Relaxed structures from a DFT study of interstitial Zn at the As core of the 90° Shockley partial in AlAs (F-43m)

They can include metastable forms and reference structures, such as a clean host or a free molecule. Learned potentials proposed many of the starting structures, and made any amorphous part.

The defect in the dipole's cell (Al288As288Zn, charge +2), relaxed in r2SCAN:
577
Lattice="19.6482 -19.728 0.0167 22.0094 19.728 -0.0284 0 0 16.0645" pbc="T T T"
Al 22.731 -16.016 0.022
As 22.626 -13.558 0.017
Al 18.004 -12.741 0.011
Al 24.912 -12.688 0.011
As 10.987 -10.279 0.02
As 17.978 -10.278 0.011
As 24.892 -10.242 0.01
Al 20.302 -9.455 0.012
Al 27.2 -9.438 0.003
As 20.346 -6.991 0.012
As 27.224 -6.989 0.013
Al 15.722 -6.174 0.007
Al 22.666 -6.158 0.013
Al 29.535 -6.211 0.027
Al 8.627 -6.132 0.017
As 29.587 -3.751 0.023
As 8.55 -3.664 0.021
As 15.856 -3.709 0.004
As 22.799 -3.694 0.013
Al 3.849 -2.865 0.006
Al 18.219 -2.886 0.012
Al 25.126 -2.86 0.012
As 18.569 -0.438 0.008
Al 20.899 0.42 0.014
As 7.631 2.895 -0.005
As 21.173 2.872 0.006
As 14.343 3.033 -0.005
Al 23.504 3.715 0.007
Al 30.603 3.663 0.033
Al 16.666 3.754 0.006
As 30.629 6.136 0.009
As 16.733 6.193 0.007
As 23.621 6.173 0.004
Al 12.151 7.018 -0.012
Al 19.037 7.002 0.001
Al 25.95 6.995 0.006
Al 32.973 6.961 -0.012
As 12.15 9.453 0.002
As 19.065 9.452 -0.005
As 25.999 9.459 -0.001
Al 14.466 10.214 0.01
Al 21.37 10.276 -0.01
Al 28.325 10.286 0.003
As 14.452 12.65 0.029
As 28.314 12.753 -0.009
Al 23.651 13.564 -0.019
Al 31.909 -3.066 0.138
As 3.507 -0.416 0.068
Al 8.007 0.437 0.064
Al 14.059 0.638 0.174
As 32.422 -0.656 0.5
Al 11.522 0.652 1.542
As 34.645 -0.62 1.617
As 12.26 -3.612 1.876
Al 39.455 0.444 1.892
As 10.953 2.988 1.947
As 20.097 15.98 1.949
As 16.969 -16.866 1.998
Al 19.292 -16.021 2.025
As 19.164 -13.569 2.022
As 26.061 -13.509 2.003
Al 14.462 -12.799 2.018
Al 21.478 -12.736 2.025
As 14.474 -10.312 2.02
As 21.45 -10.279 2.02
As 28.333 -10.246 2.009
Al 16.809 -9.474 2.022
Al 30.643 -9.482 2.023
Al 9.823 -9.421 2.031
Al 23.757 -9.437 2.023
As 16.862 -7 2.026
As 23.797 -6.98 2.021
As 30.639 -7.047 2.036
As 9.844 -6.925 2.023
Al 19.202 -6.175 2.023
Al 26.107 -6.158 2.021
Al 12.194 -6.105 1.961
As 5.06 -3.669 2.025
As 19.344 -3.709 2.028
As 26.218 -3.698 2.025
Al 35.168 -3.041 1.957
Al 14.684 -2.862 1.985
Al 21.689 -2.864 2.025
Al 28.53 -2.897 2.037
As 22.04 -0.413 2.013
As 28.794 -0.435 1.997
Al 17.498 0.42 2.012
Al 24.411 0.425 1.994
As 4.231 2.872 2.007
As 17.741 2.871 2.01
As 24.668 2.879 2.004
Al 34.136 3.582 1.965
Al 20.054 3.711 2.012
Al 27.027 3.687 2.005
Al 6.483 3.775 1.979
Al 13.226 3.832 2.007
As 34.128 6.071 1.997
As 20.164 6.167 2.008
As 27.12 6.156 2.007
As 13.288 6.256 2.012
Al 8.701 7.046 1.97
Al 15.602 7.002 2.017
Al 22.477 7.002 2.01
Al 29.46 6.975 2.024
As 15.615 9.44 2.024
As 22.522 9.462 2.003
As 29.504 9.456 2.01
Al 17.915 10.254 2.003
Al 24.84 10.292 2.004
As 17.89 12.705 1.988
As 24.825 12.756 1.995
Al 20.188 13.527 1.981
Al 27.145 13.593 2.001
Al 22.376 16.839 1.966
As 22.105 19.3 1.953
Al 32.958 -6.346 2.076
As 32.944 -3.931 2.139
Al 7.381 -2.796 2.059
As 15.183 -0.431 2.051
Al 4.691 0.433 2.056
As 31.703 2.825 2.081
As 7.084 -0.34 2.183
Al 31.054 0.435 2.189
As 11.817 -0.424 3.743
Al 11.187 -2.814 3.938
As 38.632 -0.516 3.943
Al 34.154 0.38 3.855
As 20.45 -16.863 4.028
Al 22.75 -16.018 4.037
As 15.618 -13.676 4.027
As 22.634 -13.561 4.03
Al 17.964 -12.8 4.029
Al 24.928 -12.714 4.026
As 10.983 -10.296 4.034
As 17.96 -10.326 4.025
As 24.9 -10.26 4.026
Al 20.287 -9.478 4.027
Al 13.31 -9.439 4.017
Al 27.201 -9.435 4.021
As 20.346 -7.011 4.026
As 27.225 -6.984 4.03
As 13.342 -6.944 3.998
Al 15.698 -6.151 4.026
Al 22.666 -6.16 4.029
Al 29.533 -6.2 4.043
Al 8.688 -6.033 4.034
As 36.353 -3.755 3.977
As 15.802 -3.674 4.031
As 22.811 -3.699 4.03
As 8.721 -3.511 4.041
Al 3.828 -2.873 4.025
Al 18.187 -2.874 4.023
Al 25.137 -2.855 4.042
As 3.522 -0.416 4.032
As 25.477 -0.405 4.044
Al 1.192 0.417 4.001
Al 14.084 0.428 4.049
Al 20.886 0.421 4.019
As 35.269 2.683 4.01
As 14.319 2.884 3.982
As 21.178 2.873 4.015
As 28.16 2.875 4.045
As 7.555 3.02 4.013
Al 37.762 3.572 3.987
Al 16.622 3.706 4.013
Al 23.513 3.714 4.012
Al 9.833 3.832 3.986
As 16.718 6.157 4.021
As 23.631 6.176 4.012
As 9.851 6.266 3.97
Al 32.96 6.94 4.015
Al 19.025 6.981 4.016
Al 25.961 7.006 4.012
Al 12.148 7.051 4.014
As 19.058 9.435 4.01
As 12.155 9.482 4.019
As 26.016 9.476 4.009
Al 14.475 10.228 4.04
Al 21.363 10.268 4.011
Al 28.347 10.317 4.014
As 21.336 12.726 4.002
As 28.365 12.804 4.004
Al 16.752 13.511 3.996
Al 23.642 13.556 4
As 23.536 16.014 3.987
Al 18.998 16.763 3.987
As 29.591 -3.745 4.056
Al 31.891 -2.986 4.121
As 18.53 -0.423 4.053
Al 27.823 0.431 4.082
Al 30.535 3.666 4.101
As 30.611 6.136 4.051
As 14.472 12.661 4.068
As 31.952 -0.509 4.213
Al 8.058 0.628 4.285
Zn 36.643 0.38 4.677
Al 10.377 0.651 5.389
As 10.971 2.972 5.949
As 16.95 -16.914 6.038
Al 19.28 -16.04 6.031
As 19.156 -13.584 6.037
As 26.063 -13.506 6.048
Al 14.456 -12.8 6.034
Al 21.473 -12.745 6.035
As 14.471 -10.315 6.016
As 21.447 -10.284 6.035
As 28.343 -10.243 6.025
Al 16.806 -9.481 6.027
Al 30.651 -9.461 6.04
Al 9.821 -9.423 6.04
Al 23.755 -9.436 6.03
As 16.861 -7.009 6.02
As 23.8 -6.977 6.036
As 30.657 -7.022 6.048
As 9.844 -6.928 6.038
Al 19.197 -6.182 6.027
Al 12.191 -6.101 6.022
Al 26.112 -6.149 6.039
As 5.035 -3.701 6.027
As 19.333 -3.719 6.022
As 12.254 -3.605 6.024
Al 35.247 -2.994 6.008
Al 21.672 -2.872 6.026
Al 7.345 -2.823 6.035
As 34.909 -0.574 6.001
As 21.986 -0.42 6.023
Al 24.309 0.442 6.018
Al 39.529 0.38 6.036
As 4.224 2.878 6.038
As 17.724 2.863 6.024
As 24.638 2.89 6.03
Al 20.047 3.699 6.023
Al 26.986 3.724 6.043
Al 6.484 3.776 6.044
Al 13.244 3.775 5.973
As 34.126 6.071 6.022
As 13.287 6.212 6.005
As 20.161 6.157 6.023
As 27.103 6.183 6.032
Al 8.708 7.044 5.99
Al 15.595 6.991 6.027
Al 22.478 6.99 6.022
As 15.615 9.431 6.045
As 22.52 9.45 6.018
As 29.499 9.467 6.029
Al 17.916 10.249 6.018
Al 24.837 10.278 6.018
As 17.894 12.699 6.007
As 24.816 12.739 6.009
Al 20.192 13.526 6.023
Al 27.134 13.569 6.009
As 20.104 15.98 6.026
Al 22.391 16.832 6.014
As 22.193 19.298 6.039
Al 32.961 -6.256 6.08
As 32.971 -3.815 6.132
As 26.238 -3.689 6.052
Al 28.553 -2.864 6.076
Al 14.661 -2.843 6.061
As 6.826 -0.412 6.141
As 28.938 -0.416 6.134
Al 4.538 0.423 6.089
Al 17.39 0.419 6.065
As 31.716 2.826 6.146
Al 34.126 3.581 6.066
Al 29.446 6.99 6.053
As 14.998 -0.384 6.155
Al 31.339 0.397 6.38
As 10.367 -0.391 7.705
Al 36.001 0.424 7.907
As 20.439 -16.86 8.05
As 15.668 -13.576 8.04
As 22.629 -13.557 8.046
Al 17.995 -12.747 8.045
Al 24.914 -12.686 8.04
As 10.977 -10.291 8.049
As 17.973 -10.285 8.04
As 24.895 -10.24 8.04
Al 13.315 -9.467 8.028
Al 20.296 -9.459 8.041
Al 27.203 -9.435 8.032
As 13.367 -6.986 8.008
As 20.339 -6.997 8.04
As 27.23 -6.986 8.043
Al 15.715 -6.18 8.032
Al 22.658 -6.161 8.04
Al 8.625 -6.132 8.048
As 36.331 -3.817 8.028
As 15.848 -3.714 8.029
As 22.779 -3.7 8.041
Al 18.21 -2.89 8.034
Al 25.097 -2.857 8.039
Al 10.874 -2.819 7.951
As 18.552 -0.442 8.027
As 25.375 -0.402 8.039
As 38.32 -0.444 8.002
Al 20.875 0.422 8.025
Al 27.692 0.448 8.026
As 35.45 2.833 8.022
As 7.632 2.894 8.026
As 21.169 2.872 8.035
As 14.345 3.032 8.023
Al 23.499 3.718 8.041
Al 37.783 3.696 8.018
Al 9.867 3.808 7.954
Al 16.669 3.751 8.033
As 9.851 6.241 7.992
As 16.735 6.19 8.036
As 23.619 6.175 8.037
Al 32.951 6.944 8.032
Al 12.154 7.017 8.013
Al 19.04 7 8.031
Al 25.947 7 8.045
As 12.155 9.451 8.019
As 19.066 9.451 8.03
As 25.996 9.462 8.033
Al 14.461 10.237 8.048
Al 21.373 10.269 8.031
Al 28.324 10.284 8.041
As 21.349 12.724 8.03
As 28.313 12.752 8.025
Al 16.745 13.471 8.024
Al 23.655 13.556 8.025
As 23.561 16.013 8.024
Al 18.929 16.817 8.02
Al 22.734 -16.015 8.054
Al 29.541 -6.21 8.058
As 29.613 -3.756 8.074
As 8.549 -3.663 8.052
Al 3.855 -2.87 8.054
As 3.532 -0.418 8.139
Al 1.212 0.426 8.105
Al 8.006 0.437 8.098
As 28.126 2.883 8.061
Al 30.509 3.664 8.135
As 30.602 6.135 8.072
As 14.443 12.682 8.077
Al 31.926 -3.03 8.202
Al 14.064 0.636 8.199
As 32.325 -0.609 8.602
Al 11.523 0.651 9.573
As 34.7 -0.588 9.706
As 12.26 -3.613 9.905
As 16.979 -16.854 10.039
As 26.061 -13.512 10.032
As 14.47 -10.301 10.045
As 21.448 -10.278 10.049
As 28.335 -10.256 10.035
Al 30.651 -9.506 10.044
As 30.651 -7.078 10.049
As 23.786 -6.987 10.048
Al 26.095 -6.174 10.047
Al 12.194 -6.105 9.989
As 26.184 -3.715 10.044
Al 35.146 -3.014 10.001
Al 14.684 -2.863 10.015
Al 21.66 -2.869 10.049
As 28.742 -0.457 10.01
Al 17.497 0.417 10.042
Al 24.269 0.445 10.042
Al 39.379 0.426 10.015
As 4.233 2.872 10.041
As 17.739 2.867 10.04
As 10.954 2.987 9.978
Al 34.157 3.571 10.034
Al 20.051 3.707 10.045
Al 6.484 3.774 10.01
Al 13.228 3.83 10.037
As 34.127 6.068 10.026
As 20.164 6.163 10.041
As 13.287 6.254 10.041
Al 8.702 7.038 9.998
Al 15.603 6.999 10.045
Al 22.477 6.999 10.046
As 15.615 9.438 10.05
As 22.524 9.458 10.042
Al 17.917 10.25 10.043
Al 24.84 10.291 10.042
As 17.89 12.699 10.04
As 24.83 12.754 10.036
Al 20.18 13.54 10.031
Al 27.149 13.592 10.038
As 20.082 15.998 10.023
Al 22.366 16.844 10.021
As 22.052 19.3 10.036
Al 19.292 -16.016 10.055
As 19.17 -13.561 10.051
Al 14.461 -12.784 10.05
Al 21.48 -12.736 10.053
Al 16.807 -9.469 10.05
Al 9.821 -9.42 10.062
Al 23.754 -9.442 10.051
As 16.855 -6.996 10.053
As 9.845 -6.924 10.053
Al 32.945 -6.3 10.128
Al 19.194 -6.177 10.05
As 5.068 -3.67 10.067
As 19.321 -3.712 10.056
Al 28.489 -2.918 10.056
Al 7.387 -2.797 10.096
As 15.181 -0.432 10.081
As 21.942 -0.414 10.056
Al 4.708 0.435 10.114
As 31.716 2.771 10.138
As 24.636 2.889 10.057
Al 26.994 3.714 10.078
As 27.106 6.176 10.06
Al 29.453 6.976 10.085
As 29.503 9.457 10.052
As 32.901 -3.865 10.242
As 7.097 -0.34 10.225
Al 31.008 0.39 10.415
As 11.821 -0.424 11.776
Al 35.753 0.412 11.846
As 38.144 -0.426 11.938
Al 27.182 -9.481 12.049
Al 13.313 -9.427 12.046
As 13.343 -6.935 12.029
As 29.483 -3.915 12.04
As 36.294 -3.755 12.031
Al 11.193 -2.815 11.971
As 25.36 -0.416 12.048
Al 27.667 0.419 11.99
As 14.318 2.884 12.015
As 35.444 2.852 12.008
As 7.555 3.018 12.045
Al 16.622 3.702 12.045
Al 37.789 3.691 12.007
Al 9.834 3.828 12.018
As 16.717 6.152 12.049
As 9.848 6.26 12.002
Al 12.147 7.042 12.046
Al 19.024 6.977 12.05
Al 32.971 6.951 12.039
As 19.059 9.43 12.047
As 26.017 9.484 12.049
Al 21.362 10.269 12.046
As 21.337 12.728 12.038
As 28.37 12.807 12.04
Al 16.731 13.512 12.038
Al 23.642 13.559 12.037
As 23.537 16.018 12.029
Al 18.901 16.849 12.001
As 20.451 -16.855 12.06
Al 22.748 -16.019 12.069
As 15.672 -13.577 12.051
As 22.628 -13.566 12.061
Al 17.998 -12.747 12.056
Al 24.921 -12.731 12.057
As 10.986 -10.286 12.062
As 17.977 -10.286 12.055
As 24.882 -10.283 12.056
Al 20.299 -9.461 12.057
As 20.342 -7 12.055
As 27.183 -7.045 12.055
Al 29.499 -6.332 12.055
Al 22.658 -6.163 12.055
Al 15.699 -6.146 12.058
Al 8.694 -6.034 12.067
As 15.798 -3.67 12.065
As 22.778 -3.704 12.055
As 8.729 -3.513 12.075
Al 3.828 -2.869 12.062
Al 18.182 -2.874 12.061
Al 25.094 -2.872 12.051
As 3.506 -0.414 12.073
As 18.506 -0.422 12.1
Al 1.168 0.423 12.052
Al 14.088 0.427 12.084
Al 20.852 0.425 12.079
As 28.178 2.848 12.079
As 21.165 2.874 12.058
Al 30.594 3.622 12.145
Al 23.495 3.722 12.06
As 30.627 6.108 12.097
As 23.625 6.181 12.054
Al 25.952 7.017 12.059
As 12.149 9.47 12.052
Al 14.47 10.213 12.065
Al 28.348 10.323 12.051
As 14.461 12.643 12.091
Al 31.701 -3.047 12.239
Al 8.071 0.63 12.32
As 31.167 -0.629 12.738
Al 10.385 0.652 13.425
As 28.891 -0.61 13.844
As 34.85 -0.467 13.895
As 16.957 -16.861 14.048
Al 28.467 -3.03 14.04
Al 35.14 -2.935 14.023
Al 39.309 0.412 13.972
As 10.972 2.975 13.983
Al 34.258 3.695 14.047
Al 13.245 3.776 14.008
As 13.284 6.213 14.042
As 34.187 6.158 14.043
Al 8.704 7.033 14.025
Al 17.914 10.249 14.049
As 17.889 12.7 14.036
As 24.819 12.741 14.041
Al 20.175 13.554 14.036
Al 27.137 13.571 14.04
As 20.066 16.018 14.013
Al 22.355 16.857 14.025
As 22.029 19.315 14.013
Al 19.28 -16.028 14.063
As 19.162 -13.57 14.066
As 26.059 -13.511 14.082
Al 14.506 -12.735 14.058
Al 21.474 -12.744 14.069
As 14.491 -10.265 14.052
As 21.442 -10.286 14.067
As 28.335 -10.257 14.06
Al 16.825 -9.452 14.062
Al 23.747 -9.453 14.062
Al 30.646 -9.486 14.08
Al 9.826 -9.42 14.071
As 30.643 -7.051 14.086
As 16.87 -6.987 14.056
As 23.775 -7 14.066
As 9.848 -6.926 14.072
Al 32.952 -6.305 14.106
Al 19.206 -6.171 14.063
Al 26.084 -6.203 14.065
Al 12.195 -6.1 14.058
As 26.155 -3.752 14.065
As 5.041 -3.7 14.056
As 19.337 -3.71 14.06
As 12.258 -3.604 14.061
Al 21.676 -2.869 14.067
Al 7.351 -2.824 14.067
Al 14.663 -2.842 14.099
As 21.99 -0.417 14.07
Al 4.548 0.425 14.111
Al 17.386 0.42 14.116
Al 24.312 0.445 14.063
As 4.223 2.879 14.07
As 17.718 2.864 14.062
As 24.646 2.892 14.064
Al 20.04 3.699 14.065
Al 27 3.714 14.057
Al 6.483 3.774 14.077
As 20.158 6.156 14.06
As 27.111 6.176 14.063
Al 15.595 6.984 14.056
Al 22.472 6.993 14.06
Al 29.453 6.992 14.075
As 15.616 9.421 14.068
As 22.52 9.451 14.051
As 29.503 9.468 14.059
Al 24.836 10.282 14.054
As 32.926 -3.87 14.151
As 6.834 -0.413 14.169
As 14.994 -0.382 14.196
As 31.927 2.836 14.153
Al 32.609 0.451 14.362
As 10.369 -0.391 15.739
Al 35.959 0.428 15.885
As 13.373 -6.978 16.048
As 36.305 -3.786 16.009
Al 10.875 -2.82 15.986
As 25.53 -0.41 16.003
As 38.264 -0.441 16.017
Al 27.905 0.434 15.983
As 35.464 2.849 16.049
As 28.213 2.874 16.037
Al 37.795 3.708 16.032
Al 9.866 3.809 15.99
As 9.848 6.242 16.03
As 21.345 12.732 16.038
Al 16.735 13.489 16.039
As 23.552 16.022 16.025
Al 18.913 16.822 16.025
As 20.435 -16.857 16.075
As 15.676 -13.564 16.071
Al 13.325 -9.456 16.069
Al 1.176 0.422 16.052
